First-principles data

When Sn2SrCs2S4 [C2/m] is calculated with DFT (PBEsol), the hole conductivity effective mass (directional harmonic mean) is 0.593 m_e, the G_H is 10.19 GPa, the modulus of elasticity (Hill average) is 26.77 GPa, the polycrystalline Poisson's ratio ν (Hill average) is 0.314 and the aggregate compressional wave velocity V_P is 2.967 km s⁻¹.